We ran r2SCAN+rVV10 on t-Hf0.5Zr0.5O2:La (P42/nmc) with 12.5% La on the cation sublattice and 3.12% charge-compensating V_O on the O sublattice (polar-phase (001) in-plane lattice, ε∥ = -2%, this phase in its lowest-energy epitaxial orientation, single quasirandom Hf14Zr14La4O62 supercell) (remark: the tetragonal cell is distorted, and is tetragonal only on average) and found that its mean Zr charge state from Bader partitioning, positive for electron loss is 2.69 e.